First-principles data

* rhombohedral N₃Na, initial space group R3m: vdW-DF-C09 E − E(R3̄m) 0.04 meV atom⁻¹